Calculated properties

free-standing (001) slab of polar orthorhombic (Pca21) HfO2 with 6 cation layers, polar axis: c, cell: 1x2 (52 Å²), adsorbates per cell: 2 each of OH⁻ (positive face) and H⁺ (negative face), dopants per cell: 1 Ba on Hf sites (middle layers), O vacancies per cell: 1 | LDA on r²SCAN+rVV10 geometries (remark: not checked against measurements; the doped film is only metastable; includes a lasting rearrangement of the host) | solution energy (taking up rock-salt BaO and giving off monoclinic HfO2): 0.331 eV per Ba